Task: estimate the r2SCAN result for Nb2CCl2 [P-3m1].
Answer: heat of formation -1.20 eV per atom

Q: What does r2SCAN give for Ba2Rh2Sn [C2/c, #15]?
A: The heat of formation is -0.50 eV per atom.

Q: What does r2SCAN+rVV10 give for AgBi2Te4 [R-3m, #166]?
A: The heat of formation is -0.17 eV per atom.

Q: What does r2SCAN give for ordered Mg0.5Zn0.5Ag [Fm-3m, #225]?
A: The heat of formation is -0.14 eV per atom.